First-principles data

Task: estimate the r2SCAN+rVV10 result for CsCrSnSe4 (cesium chromium tin selenide) [No. 6].
Answer: magnetic moment 0.00 μB per atom

Q: What does optB86b-vdW give for FrHgSb [P63/mmc]?
A: The magnetic moment is 0.00 μB per atom.

Task: estimate the r2SCAN+D4 result for SbOI [No. 129].
Answer: magnetic moment 0.00 μB per atom

Task: estimate the HSE06 hybrid DFT result for Bi2ScAlO6 (bismuth scandium aluminum oxide) [No. 146].
Answer: magnetic moment 0.00 μB per atom

Q: What does r2SCAN meta-GGA give for YTiTaO6 (yttrium titanium tantalum oxide) [No. 149]?
A: The magnetic moment is 0.00 μB per atom.

Q: What does r2SCAN+rVV10 give for PdAuTe4 [P2/m]?
A: The magnetic moment is 0.00 μB per atom.

Q: What does r2SCAN+rVV10 give for GaAlF6 [R-3]?
A: The magnetic moment is 0.00 μB per atom.

Task: estimate the r2SCAN meta-GGA result for SrRh2Ga2 [I4/mmm].
Answer: magnetic moment 0.00 μB per atom